Simulation summary

CH₃OH* dissociation into CH₃* and OH* on Mo(321) with 1.2 preadsorbed C₆H₆ per nm², surface cell area 1.67 nm² by harmonic transition-state theory on optB88-vdW//rev-vdW-DF2 (remark: the same calculation in rev-vdW-DF2 missed its lab check on clean surfaces' barriers; any barrier to entering the layer is left out) -> log10(s_r) at 300 °C, with s_r the reactive sticking coefficient without blocking by the layer -0.1
reaction Rh(cod)(Cp)* → Rh(cod)* + (Cp)* on Rh(111) precovered with 7.6 CO per nm², 1.57 nm² cell, cod: 1,5-cyclooctadiene by harmonic transition-state theory on optB88-vdW//rev-vdW-DF2 (remark: the same calculation in rev-vdW-DF2 missed its lab check on clean surfaces' barriers; the path may rise further; any barrier to entering the layer is left out; only an estimate, as no saddle converged; may be too fast, as any rise to the separated fragments isn't counted) -> log10(s_r) at 300 °C, with s_r the reactive sticking coefficient without blocking by the layer 0.0